HSE06@PBE run on ordered Zr0.5Hf0.5O2 [P21/m], yttrium replacing zirconium (YZr), on 1 of 4 sublattice sites finished: theoretical maximum gap around the Fermi energy = 5.143 eV, theoretical energy gap between occupied and unoccupied states = 0.997 eV, total magnetic moment per cell = 1 Bohr magnetons, largest atomic spin magnetic moment = 0.264 Bohr magnetons
PBEsol run on WMo2N3 [P-6m2], (11-20) face, slab thickness = 8.5 Å finished: ⟨d_NN⟩ = 2.098 angstrom, slab thickness between the outermost nuclei = 7.005 angstrom, shortest interatomic distance d_min = 2.053 angstrom
PBEsol run on Sr2InPO6 [Fm-3m], (110) face, slab thickness = 10.9 Å finished: EA = 5.02 eV
HSE06 run on ordered AlP0.5As0.5 [R3m] finished: theoretical E_gap = 2.10 eV
MACE-MPA-0 (machine-learned potential) run on CaZn3Cu2 [Cmmm] finished: E_form = -0.22 eV/atom
PBE run on B3 zinc oxide finished: theoretical maximum gap around the Fermi energy = 0.634 eV, theoretical energy gap between occupied and unoccupied states = 0.634 eV [experiment: band gap = 3.27 eV (zinc blende)]
HSE06@PBE run on ordered Cs0.5Rb0.5I [P4/mmm], neutral antisite cesium on the rubidium sublattice (CsRb), 32-atom simulation cell finished: theoretical maximum gap around the Fermi energy = 4.529 eV, theoretical energy gap between occupied and unoccupied states = 4.529 eV
SevenNet-0 (machine-learned potential) run on La3TiAl2O9 [P-3m1] finished: shear sound speed (polycrystalline) = 3.330 km/s, Debye temperature (elastic) = 491.8 K
PBE run on BTaO4 [I41/amd], (110) surface, 4.4 Å film finished: EA = 5.00 eV
LDA run on ordered ZnS0.5Se0.5 [P3m1] finished: a = 3.843 angstrom, length of lattice vector c = 12.60 angstrom
PET-OMAD-S (machine-learned potential) run on BAl3Sb2As2 [Amm2] finished: E_form = -0.01 eV/atom
SevenNet-l3i5 (machine-learned potential) run on ScTaO4 [Pc] finished: shear modulus (VRH average) = 66.08 GPa, Hill-averaged Young's modulus = 166.9 GPa
PBE run on sodium manganese dioxide [P2/c], cobalt replacing manganese (CoMn), on 1 of 8 sublattice sites finished: a = 2.857 angstrom, unit-cell edge length b = 6.342 angstrom, length of lattice vector c = 5.646 angstrom, average distance from the impurity site to the 4 nearest atoms = 1.911 angstrom, volume change per atom = -0.848 %
LAK run on CsRbAl2As2O7 [Imm2] (remark: doubtful: it includes the strain energy of another functional's geometry) finished: E_form = -2.39 eV/atom
PBE run on ordered In0.5Ga0.5S0.5Se0.5 [R3m], 2D form, 1-layer-thick film (remark: doubtful) finished: ionization potential (IP) = 6.40 eV
PBEsol run on Li4Co3OF8 [Cm], neutral cobalt vacancy (VCo) (site 1 of 3), 48-atom cell, chemical potentials of the pure elements finished: defect formation enthalpy ΔH_f = -0.72 eV